Compound & Symmetry & Theory & Energy of mixing ΔE_mix (reference states: SrSe and SrS, both in space group Fm3̄m) [meV per atom] \\
\hline
Sr2SeS & P4/mmm & PET-OMat-S+D3(BJ) (machine-learned potential) & 14.74 \\